DFT results

| Formula | Space group | System | Theory | Result |
|---|---|---|---|---|
| columbium carbide (NbC) | Fm$\bar{3}$m | one extra Cd atom, having taken the site of one C, which it pushed off | DFT (r2SCAN) | Bader charge of Cd -0.29 e; magnetic moment of Cd 0 μB; relaxation volume 23.2 Å³; shortest Cd-C distance 2.20 Å; shortest Cd-Nb distance 2.50 Å |
| Nb$_4$N$_3$ | I4/mmm | Cd$_{\mathrm{N}}$, the lowest of the inequivalent sites | DFT (r2SCAN) | Bader charge of Cd -0.84 e; magnetic moment of Cd 0 μB; relaxation volume 18.0 Å³; shortest Cd-Nb distance 2.50 Å; shortest Cd-N distance 3.11 Å |
| titanium monosilicide (TiSi) | Pnma | vacancy-mediated migration of Cd, on Si's site, paired with a vacancy of Si, axes b < c < a | DFT (r2SCAN) | Bader charge of Cd (in the lowest state) -0.96 e; magnetic moment of Cd (in the lowest state) 0 μB; relaxation volume (in the lowest state) 5.2 Å³; shortest Cd-Si distance (in the lowest state) 2.52 Å; shortest Cd-Ti distance (in the lowest state) 2.63 Å |